Computed values

compound, symmetry, case, theory, remark, CBM effective mass [m0]
β-CuI, "P-3m1, #164", "atomically thin sheet, layer count 1", v2-sregTM, -, 0.33
BeZn4S3Te2, R3m, -, PBEsol, -, 0.15
SrCF, "C2/m, #12", -, vdW-DF3-opt1, -, 0.89
Sn4RuP4, "P1, #1", -, MS-PBEl, -, 0.27
AlInGe2O7, "Imma, #74", -, r2SCAN, -, 0.27
LiFeHfTiO6, "R3, #146", -, r2SCAN, doubtful, 3.26
Zr2Sn3S7Se3, "Cm, #8", -, HISS, -, 0.78
Sr2MgSb2, "Cmc21, #36", -, HISS, -, 0.30